clean Cu(111), reaction RuO4 → RuO3* + O* at a full inhibitor layer of benzotriazole (bound by benzotriazole → C6H4N3* + ½ H2; 4.7 per nm²), supercell area 1.48 nm², p_gas = 10 Pa
functional: transition-state theory on optB88-vdW//r2SCAN+rVV10
remark: not checked against measurements; from a constrained structure, not a true saddle; the adsorbed precursor is ionized, so this holds only at about one per cell; the inhibitors move aside, over an unknown barrier; the rate leaves out the wait in a deeper state, so may be far too fast; the top may be a constrained point on the way into the layer; with estimated vibrations
log10(k/s⁻¹) from the adsorbed state at 250 °C: -3.7

baddeleyite-type HfO2, B_{i}, charge -2, spin 1/2, about C1 symmetry, nucleus: Hf with 7 O at 2.05 to 2.24 Å, 4.72 Å from the atom with the most spin
functional: DD-PBE0 on HSE06 geometries
remark: hardly checked against measurements for such a metal; this charge is never the stable one; the orbital term is left out, and may be large; the isotropic part lacks core polarization
isotropic hyperfine coupling constant of ¹⁷⁷Hf: 20.2 MHz
b(¹⁷⁷Hf) in A∥ = a + 2b: 1.36 MHz

amorphous oxide of Ga and Zn in the atomic ratio 1:1, O atom (bonded to 2 Ga and 1 Zn; 3.51 Å from the defect) at interstitial H (charge +1; as a hydroxyl; nearest metals Zn at 2.3 Å, Zn at 2.4 Å, Zn at 2.5 Å, Zn at 2.8 Å and Zn at 3.2 Å)
functional: r2SCAN meta-GGA
remark: such values missed their lab check; a learned potential made the glass
C_Q (e²qQ/h) of ¹⁷O: 5.66 MHz
EFG tensor asymmetry: 0.29

gas-phase dissociation TaCl4(OEt) → TaCl3(OEt) + Cl
functional: B2GP-PLYP-D3(BJ)//ωB97X-D3(BJ)
remark: not checked against measurements
dissociation energy at 0 K: 4.01 eV

Ta (No. 229), interstitial F diffusion, P_F2 = 1 bar, hypothetical dilute solution with compound formation suppressed
functional: r2SCAN+rVV10 + harmonic transition-state theory on rescaled r2SCAN geometries and vibrations
remark: not checked against measurements; beyond the dilute limit, so only a formal value
common logarithm of the permeability coefficient in atoms per metre per second at 100 °C: 36.9
common logarithm of the permeability coefficient in atoms per metre per second at 400 °C: 28.5
common logarithm of the permeability coefficient in atoms per metre per second at 800 °C: 24.6

[MoO2(C2O4)(H2O)2] in water, octahedral, singlet, ligand bound by 2 carboxyl O; ligand, in any protonation state: oxalate
functional: B3LYP-D4/C-PCM with 12 explicit outer waters
average Mo–O(carboxyl) bond length: 2.090 Å
mean Mo=O distance: 1.703 Å
⟨r(Mo–OH2)⟩: 2.122 Å
number of H-bonds donated by the solute to the outer waters: 4
nHB accepted from outer-shell waters: 5

gas-phase reaction MoOCl4 + Si(OH)(CH3)(OSiH3)2 → MoO(OSi(CH3)(OSiH3)2)Cl3 + HCl, second reactant: a molecular model of a silanol beside a methyl; surface modeled: a low-k organosilicate
functional: r2SCAN-D4//ωB97X-D3(BJ)
remark: not checked against measurements; the new group bends back onto the metal, which a surface may not allow
enthalpy of reaction at 298 K: -33.2 kJ/mol

NaCl (Fm-3m), cleavage on the (211) plane, cut between atomic planes 1.14 Å apart, with Na and Cl outermost on both sides
functional: r2SCAN meta-GGA
normal traction Tn at rigid opening δ = 1.05 Å: 6.07 GPa
normal traction Tn at rigid opening δ = 1.4 Å: 5.46 GPa
normal traction Tn at rigid opening δ = 1.9 Å: 4.11 GPa
normal traction Tn at rigid opening δ = 2.6 Å: 2.52 GPa
normal traction Tn at rigid opening δ = 3.6 Å: 1.17 GPa

ZrN (Fm-3m), free-standing 0.81 nm diameter [110] nanowire, 14 atoms per repeat, as Zr7N7, 300 K, current along the wire
functional: RPBE on rescaled r2SCAN geometries
remark: not checked against measurements
G_ball (ΔEF = -0.2 eV): 2.91 G₀
G_ball (ΔEF = -0.1 eV): 2.89 G₀
G_ball (ΔEF = +0.1 eV): 1.62 G₀
G_ball (ΔEF = +0.2 eV): 2.39 G₀

aqueous reaction H11N7Si4 (SMILES N[Si]12N[SiH]3N[SiH](N[SiH](N3)N1)N2) + H3PO4 → H14N7O4PSi4 (SMILES N[SiH]1N[SiH]2N[SiH](N1)N[Si](N)(OP(=O)(O)O)N2), 1 mol dm⁻³ in pure water, undissociated forms, no explicit solvent
functional: ωB97M-V/SMD//B3LYP-D4
remark: checked against only a few measurements
ΔG_rxn at 25 °C: -129.6 kJ/mol
electronic reaction energy: -188.2 kJ/mol

Mo (No. 229), Al randomly substituted for Mo, concentration of 12.0 per 100 host sites
functional: DFT (PBEsol)
typical spacing from one aluminum atom to the closest other aluminum atom: 2.93 Å
typical nearest-neighbor distance from Al to Mo: 2.70 Å
typical spacing from one molybdenum atom to the closest other molybdenum atom: 2.65 Å

α-cristobalite SiO2(101) surface with 4.9 single silanol groups per nm², surface O atom (bonded to Si, and to Mo of the adsorbate; 0.4 Å below the adsorbate-free surface's top heavy atom) beside the adsorbed product of the step O-MoCl4* + H2S → O-MoCl3(SH)* + HCl (earlier: MoCl5 binds at O-H and loses Cl as HCl), adsorption density 0.61 nm⁻²
functional: HSE06 ΔSCF on r2SCAN+rVV10 geometries
remark: its lab check passed, but had no case like this; the product may have lower forms
O 1s core-electron binding energy (CEBE) from the adsorbate-free substrate's vacuum level on a scale anchored to one measured line: 538.22 eV
O 1s relative binding energy (substrate line set to zero): 0.27 eV

IrH* dissociation into Ir* + H* over Si-terminated IrSi(011) (axis order b < a < c)
functional: r2SCAN+rVV10//rev-vdW-DF2
remark: this method puts whole depositions too far uphill
energy change of the surface reaction, each species adsorbed on its own: 0.24 eV

gas-phase dissociative electron attachment e⁻ + SiMe2Cl → SiMe2⁻ + Cl
functional: ωB97M-V//ωB97X-D3(BJ)
remark: not checked against measurements
thermochemical threshold at 0 K: 3.37 eV

beta-Ca, r²SCAN geometry
functional: r2SCAN meta-GGA
remark: the lattice has imaginary phonons at 295 K in one or more functionals
ρλ at constant λ: 11.0 ×10⁻¹⁶ Ω m²

β-Si3N4 (No. 176), Cr_{Si}, spin magnetic moments of 1 and 2 μB in charge states +1 and 0, respectively
functional: HISS
remark: this method missed its lab check
(0/+) thermodynamic transition level above the valence band edge: 0.51 eV
donor ionization energy (0/+): 6.12 eV

interstitial H in amorphous InGaZnO4 (cooled at 270 K/ps), 168-atom sample no. 7, Fermi level at the conduction band minimum, against ½H2
functional: DD-PBE0
remark: a learned potential made the glass; the activation energy is too high, to judge by measurements
formation energy of the most stable site plus percolation barrier for migration, charge +1: 0.74 eV

ZrO2 (polar orthorhombic Pca2₁) doped with Ba on 6.25% of the cation sublattice and charge-balanced by vacancies on 3.12% of O sites, (111) film, εxx = εyy = +2%, single SQS cell (Zr30Ba2O62)
functional: r2SCAN+rVV10
remark: the polar phase is strongly distorted
mean Born charge of barium: 2.82 e
mean Born charge of zirconium: 5.34 e
mean Born charge of oxygen: -2.67 e

surface reaction HCOOH_ads → HCOO_ads + H_ads on single-crystal Ir(211)
functional: RPBE//rev-vdW-DF2
remark: not checked against measurements
energy change of the surface reaction, each species adsorbed on its own: -1.13 eV

Si–Si bond cleavage by HF in water at the (100)-like SiH2-Si edge site of the H-terminated Si10 cage cluster, direct mechanism with no adduct intermediate, 3 additional explicit waters, etchant concentration 1 mol/L
functional: B3LYP-D4/C-PCM
remark: this method missed its lab check
G(top) − G(bottom) at 25 °C for the two points that set the ωB97M-V barrier: 131.4 kJ/mol

stack of 3 MoSe2 monolayers arranged AbA, BcB, CaC from bottom to top, sites labeled bottom to top, uppercase for anions and lowercase for cations
functional: rev-vdW-DF2
remark: not checked against measurements
lattice parameter fixed to that of the isolated monolayer: 3.294 Å
Eb per interface: 22.58 meV Å⁻²
electrostatic potential offset between vacuum plateaus (top minus bottom): -108.9 mV
out-of-plane 2D polarization (positive upward): -0.964 pC/m

free-standing β-Ga2O3 (100) slab (C2/m phase) with 6 cation layers, Miller indices referred to a 12.2 × 3.0 × 5.8 Å cell, 2×1 surface cell, 2 NH3 adsorbed per 35 Å² cell on each surface
functional: r2SCAN+rVV10
remark: not checked against measurements
separation of cation layers 1 and 2 (layer 1 outermost, mean of the two faces): 2.973 Å
separation of cation layers 2 and 3 (layer 1 outermost, mean of the two faces): 2.952 Å
separation of cation layers 3 and 4 (layer 1 outermost, mean of the two faces): 2.969 Å

clean monoclinic WO3(001), ordered monolayer of the carboxylic acid C12H24O2 (R-COOH → RCOO* + H*, R = undecyl, H* on a surface anion), coverage 1.84 molecules nm⁻², 1 per surface cell
functional: optB88-vdW on rev-vdW-DF2 geometries
remark: not checked against measurements; protons moved, so the layer isn't quite the equation's product
grafting energy per molecule from the vapour onto the ungrafted surface (favourable when negative): -2.45 eV

bare C54-TiSi2(001) slab, HfCl4 adsorbed on a full inhibitor layer of trimethoxy(propyl)silane (bound by Si(nPr)(OMe)3 → SiC5H13O2* + CH3O*; 1.3 per nm²), less one molecule per cell,, lateral cell area: 1.57 nm²
functional: rev-vdW-DF2//r2SCAN+rVV10
remark: not checked against measurements; the slab has a lower form
molecular adsorption energy (negative if bound): -3.65 eV

pre-reaction complex of the gas-phase ligand exchange BCl3 + SiH3N(CH3)2 → BCl2N(CH3)2 + SiH3Cl, multiplicity: singlet
functional: PW6B95-D3(BJ)//ωB97X-D3(BJ)
remark: not checked against measurements
ΔH_298 with respect to the isolated reactants: -97.0 kJ/mol

cleavage of the TiF3–NH2 bond in gas-phase TiF3(NH2)
functional: B2GP-PLYP-D3(BJ)//ωB97X-D3(BJ)
remark: not checked against measurements
dissociation energy at 0 K: 3.55 eV

gaseous Al(AsH3), name: (arsine)aluminium
functional: CCSD(T)//ωB97X-D3(BJ)
remark: not checked against measurements
vertical ionisation energy (VIE): 5.54 eV
IE_ad: 5.42 eV
E(neutral) − E(anion) with both at the neutral equilibrium geometry: 0.39 eV
adiabatic electron affinity Eea: 0.54 eV
anion VDE: 0.64 eV

Al(N(CH3)2)2(acac) adsorbate on the (Al,Co)-terminated CoAl(110) slab, acac: acetylacetonate
functional: r2SCAN+rVV10//rev-vdW-DF2
remark: the same calculation in rev-vdW-DF2 missed its lab check on binding energies; the slab's lower magnetic state isn't used
ΔG_ads (harmonic approximation, 200 °C, 10 Pa): -1.20 eV
ΔG_ads (harmonic approximation, 300 °C, 10 Pa): -0.82 eV
ΔG_ads (harmonic approximation, 400 °C, 10 Pa): -0.45 eV

gaseous IrCp(NMe3), name: (cyclopentadienyl)(trimethylamine)iridium
functional: binary-encounter-Bethe (BEB) theory on Hartree-Fock orbitals with an ωB97M-V threshold
remark: not checked against measurements; Hartree-Fock's electronic state may differ from DFT's
total electron-impact ionization cross section at the peak: 29.8 Å²
electron energy at the ionization cross section maximum: 72 eV

a-TiO2 with 4.1 OH groups per nm² after chemisorption of Ru(PhEt)(Et-chd) at a surface O-H site to form O-Ru(PhEt)(Et-chd·H)*, reaction Ru(PhEt)(Et-chd·H)* + H2 → RuH(PhEt)(Et-chd·H)* + H* (with that H on an atom that held the fragment), lateral cell area: 1.46 nm²
functional: r2SCAN+rVV10
remark: one patch of a glass that a learned potential made; the precursor's own reaction is doubtful
Bader charge on the reacting O atom in the transition state: -1.00 e
Bader charge on the reacting Ru atom in the transition state: 0.86 e

inverse spinel Zn2SnO4 (No. 91), Bi_{Sn}
functional: DD-RSH-CAM
remark: a further charge may be stable; this method missed its lab check
most positive stable charge state: 1 e
lowest value of q among the stable charge states: -1 e

gaseous MnO3, name: manganese trioxide
functional: ωB97M-V without VV10//ωB97X-D3(BJ)
remark: not checked against measurements
mean static electronic polarisability: 5.97 Å³